DFT results

1. hexagonal Cu3Ta7O19 (copper tantalum oxide) (P63/m, No. 176): r²SCAN shifted to the HSE06 gap n(0) 2.30, high-frequency dielectric constant 5.31, n at 589 nm 2.42, static electronic birefringence 0.053, Δn at 589 nm 0.102, direct-transition absorption onset at α = 1 × 10⁴ cm⁻¹ 2.88 eV
2. monoclinic K2In2GeO6 (C2/m, No. 12): r²SCAN shifted to the HSE06 gap n(0) 1.79, high-frequency dielectric constant 3.21, n at 589 nm 1.82, static electronic birefringence 0.084, Δn at 589 nm 0.091, Abbe number (νd) 37
3. Cu(NH3)2Br (C2/c): r²SCAN+rVV10 shifted to the HSE06 gap n(0) 1.77, high-frequency dielectric constant 3.12, n at 589 nm 1.81, static electronic birefringence 0.171, Δn at 589 nm 0.205, Abbe number (νd) 26
4. monoclinic AgPO3 (P21/c, No. 14): r²SCAN shifted to the HSE06 gap n(0) 1.73, high-frequency dielectric constant 2.99, n at 589 nm 1.75, static electronic birefringence 0.026, Δn at 589 nm 0.028, Abbe number (νd) 54
5. orthorhombic Bi2MoSbO8 (Cmmm, No. 65): r²SCAN+U shifted to the HSE06 gap n(0) 2.49, high-frequency dielectric constant 6.20, n at 589 nm 2.79, static electronic birefringence 0.420, Δn at 589 nm 0.595, direct-transition absorption onset at α = 1 × 10⁴ cm⁻¹ 2.30 eV
6. monoclinic HgCd2Se3 (mercury cadmium selenide) (Cc, No. 9): r²SCAN+rVV10 shifted to the HSE06 gap n(0) 2.74, high-frequency dielectric constant 7.52, n at 589 nm 2.82, static electronic birefringence 0.011, Δn at 589 nm 0.020, direct-transition absorption onset at α = 1 × 10⁴ cm⁻¹ 0.96 eV
7. orthorhombic NbF5 (niobium fluoride) (Pnma, No. 62): r²SCAN+rVV10 shifted to the HSE06 gap n(0) 1.55, high-frequency dielectric constant 2.39, n at 589 nm 1.56, static electronic birefringence 0.067, Δn at 589 nm 0.072, Abbe number (νd) 52
8. MgCrF5 (P212121): r²SCAN+U shifted to the HSE06 gap n(0) 1.50, high-frequency dielectric constant 2.24, n at 589 nm 1.51, static electronic birefringence 0.011, Δn at 589 nm 0.012, Abbe number (νd) 70
9. trigonal intermetallic Na3Bi (P-3c1, No. 165): r²SCAN+rVV10 shifted to the HSE06 gap n(0) 3.27, high-frequency dielectric constant 10.7, n at 589 nm 4.11, static electronic birefringence 0.176, Δn at 589 nm 0.734, direct-transition absorption onset at α = 1 × 10⁴ cm⁻¹ 0.41 eV
10. cubic K6VBr8 (potassium vanadium bromide) (Fm-3m, No. 225): r²SCAN+U+rVV10 shifted to the HSE06 gap n(0) 1.62, high-frequency dielectric constant 2.62, n at 589 nm 1.64, Abbe number (νd) 38, direct-transition absorption onset at α = 1 × 10⁴ cm⁻¹ 5.83 eV, calculated absorption onset relative to the band gap 1.89 eV
11. Ca4VF10 (C2/m): r²SCAN+U shifted to the HSE06 gap n(0) 1.49, high-frequency dielectric constant 2.23, n at 589 nm 1.50, static electronic birefringence 0.010, Δn at 589 nm 0.010, Abbe number (νd) 84
12. orthorhombic Sb2Se3 (Fdd2, No. 43): r²SCAN+rVV10 shifted to the HSE06 gap n(0) 4.83, high-frequency dielectric constant 23.4, n at 589 nm 3.73, static electronic birefringence 2.165, Δn at 589 nm 1.467, direct-transition absorption onset at α = 1 × 10⁴ cm⁻¹ 0.55 eV; vs measured: Sb2Se3 (Pnma): electronic permittivity = 13.7 (in the basal plane); Sb2Se3 (amorphous): refractive index = 3.285 (at 1550 nm, ellipsometry)
13. monoclinic RbIn(SO4)2 (C2/m, No. 12): r²SCAN shifted to the HSE06 gap n(0) 1.57, high-frequency dielectric constant 2.46, n at 589 nm 1.58, static electronic birefringence 0.025, Δn at 589 nm 0.027, Abbe number (νd) 72
14. Cs2CaMnBr6 (P-3m1): r²SCAN+U+rVV10 shifted to the HSE06 gap n(0) 1.78, high-frequency dielectric constant 3.18, n at 589 nm 1.82, static electronic birefringence 0.011, Δn at 589 nm 0.012, Abbe number (νd) 34
15. orthorhombic Sr2ZnSnSe5 (strontium zinc tin selenide) (Cmc21, No. 36): r²SCAN+rVV10 shifted to the HSE06 gap n(0) 2.82, high-frequency dielectric constant 7.94, n at 589 nm 3.04, static electronic birefringence 0.172, Δn at 589 nm 0.204, direct-transition absorption onset at α = 1 × 10⁴ cm⁻¹ 0.70 eV
16. triclinic C14H11N2NdO11 (P-1, No. 2): r²SCAN+rVV10 shifted to the HSE06 gap n(0) 1.80, high-frequency dielectric constant 3.25, n at 589 nm 1.86, static electronic birefringence 0.403, Δn at 589 nm 0.465, Abbe number (νd) 17